Simulation summary

Crystal & Symmetry & Functional & Remark & Result \\
\hline
Pb$_3$SnSe$_2$S$_2$ & C2/m, no. 12 & HISS & doubtful & hole mass (harmonic mean over directions) 0.113 m_e \\
Ta$_2$Sn & I4/mmm, no. 139 & r²SCAN+rVV10 & - & density of states within about 0.2 eV of the Fermi level 0.388 states/eV per atom; mean Fermi velocity 5.463 10⁵ m/s \\
ScGaAlN$_3$ & I4mm, no. 107 & r2SCAN & without LO-TO splitting & top optical phonon 743 cm⁻¹ \\
Mg$_6$ZrS$_8$ & Fm-3m, no. 225 & r2SCAN & - & hole mass (harmonic mean over directions) 0.638 m_e \\